{"formula": "(101)-oriented alpha-cristobalite SiO2 with 4.9 Q3 Si-OH surface sites per nm²", "case": "band of the O-H stretch of weakly hydrogen-bonded OH bonded to Mo and Si (one mode per cell) at the reacting site after the step O-MoOCl3* + H → O-MoOCl2* + HCl (earlier: MoOCl4 binds at O-H and loses Cl as HCl), 1.6 nm² cell", "xc": "GGA-PBEsol", "remark": "such values missed their lab check in r2SCAN+rVV10; the product may have lower forms", "harmonic wavenumber [cm-1]": 3432}